Calculated properties

Formula  Symmetry  Theory  Electrons per atom (filled shells, Sc 3d)  Band centre from the Fermi level (filled shells, Sc 3d) [eV]  Electrons per atom (filled shells, Au 5d)  Band centre from the Fermi level (filled shells, Au 5d) [eV]  Electrons per atom (filled shells, Zn 3d)  Band centre from the Fermi level (filled shells, Zn 3d) [eV]
Sc$_{2}$Au$_{8}$Zn  Immm, orthorhombic  r²SCAN  1.9  -2.85  9.7  -4.73  10  -7.72